{"compound": "La2Ni2In", "space_group": "P4/mbm", "method": "DFT-r2SCAN", "density of states within about 0.2 eV of the Fermi level [states/eV per atom]": 0.664}
{"compound": "hcp Ir", "space_group": "P63/mmc", "system": "(10-10) surface, 11.9 Å film", "method": "r²SCAN+rVV10", "density of states within about 0.2 eV of the Fermi level [states/eV per atom]": 1.366}
{"compound": "PdTeSe", "space_group": "C2/m", "system": "(001) surface, 5.8 Å film", "method": "DFT (LDA)", "density of states within about 0.2 eV of the Fermi level [states/eV per atom]": 0.474}
{"compound": "Nb2WMo2 (110)", "space_group": "C2/m", "system": "thickness t = 8.5 Å", "method": "DFT-PBEsol", "density of states within about 0.2 eV of the Fermi level [states/eV per atom]": 0.825}
{"compound": "MoGe", "space_group": "P213", "system": "(001) surface, 4.9 Å film", "method": "DFT-PBEsol", "density of states within about 0.2 eV of the Fermi level [states/eV per atom]": 0.511}
{"compound": "TiSi (010)", "space_group": "Cmmm", "system": "thickness t = 6.3 Å", "method": "DFT-PBE", "density of states within about 0.2 eV of the Fermi level [states/eV per atom]": 0.773}
{"compound": "NiAs-type PtBi", "space_group": "P63/mmc", "method": "DFT-PBE", "density of states within about 0.2 eV of the Fermi level [states/eV per atom]": 0.448}
{"compound": "C54 TiSi2", "space_group": "Fddd", "method": "DFT-PBEsol", "density of states within about 0.2 eV of the Fermi level [states/eV per atom]": 0.374}
{"compound": "CuNiTe2", "system": "(10-10)-cut slab, approximately 7 Å thick", "method": "PW91", "density of states within about 0.2 eV of the Fermi level [states/eV per atom]": 0.854}
{"compound": "NbSe2", "space_group": "P63/mmc", "system": "2D sheet, 1L", "method": "LDA (VWN)", "density of states within about 0.2 eV of the Fermi level [states/eV per atom]": 0.892}
{"compound": "TiSe (10-10)", "space_group": "P63/mmc", "system": "thickness t = 8.7 Å", "method": "DFT-PBEsol", "density of states within about 0.2 eV of the Fermi level [states/eV per atom]": 1.158}
{"compound": "ScVGe4 (110)", "space_group": "F222", "system": "thickness t = 8.8 Å", "method": "DFT-PBE", "density of states within about 0.2 eV of the Fermi level [states/eV per atom]": 0.717}
{"compound": "GeSi4C", "space_group": "P3m1", "method": "MS2", "density of states within about 0.2 eV of the Fermi level [states/eV per atom]": 0.082}
{"compound": "Fe2AsCl", "space_group": "P4mm", "method": "DFT (LDA)", "density of states within about 0.2 eV of the Fermi level [states/eV per atom]": 0.487, "mean Fermi velocity [10⁵ m/s]": 2.985, "spin polarisation near the Fermi level [%]": 29.02, "largest spin moment on one atom [μB]": 2.295}
{"compound": "GePb2 (100)", "space_group": "I-4m2", "system": "thickness t = 9.3 Å", "method": "DFT-r2SCAN", "remark": "doubtful", "density of states within about 0.2 eV of the Fermi level [states/eV per atom]": 0.430}
{"compound": "HfTaSi", "space_group": "Fmmm", "method": "DFT-PBE", "density of states within about 0.2 eV of the Fermi level [states/eV per atom]": 0.567}
{"compound": "Ta2NbTe6 (010)", "space_group": "C2/m", "system": "thickness t = 5.4 Å", "method": "DFT-r2SCAN", "density of states within about 0.2 eV of the Fermi level [states/eV per atom]": 0.596}
{"compound": "Au3CuIn2 (110)", "space_group": "P4mm", "system": "thickness t = 7.5 Å", "method": "DFT-PBEsol", "density of states within about 0.2 eV of the Fermi level [states/eV per atom]": 0.402}
{"compound": "VSi2", "system": "(0001)-cut slab, approximately 8 Å thick", "method": "DFT-r2SCAN", "remark": "doubtful", "density of states within about 0.2 eV of the Fermi level [states/eV per atom]": 0.943}
{"compound": "MoAs", "space_group": "P63/mmc", "system": "(11-20) surface, 8.3 Å film", "method": "DFT (LDA)", "density of states within about 0.2 eV of the Fermi level [states/eV per atom]": 0.666}
{"compound": "Cu2As", "space_group": "P4/nmm", "method": "DFT-PBEsol", "density of states within about 0.2 eV of the Fermi level [states/eV per atom]": 0.323}
{"compound": "TiMoSi4 (110)", "space_group": "F222", "system": "thickness t = 4.0 Å", "method": "DFT (LDA)", "density of states within about 0.2 eV of the Fermi level [states/eV per atom]": 0.613}
{"compound": "L10 NiFe (101)", "system": "thickness t = 4.1 Å", "method": "DFT-PBEsol", "density of states within about 0.2 eV of the Fermi level [states/eV per atom]": 1.140, "spin polarisation near the Fermi level [%]": -71.59, "largest spin moment on one atom [μB]": 2.991}
{"compound": "Pd2GeSi (010)", "space_group": "Pmc21", "system": "thickness t = 6.3 Å", "method": "DFT (LDA)", "remark": "doubtful", "density of states within about 0.2 eV of the Fermi level [states/eV per atom]": 0.325}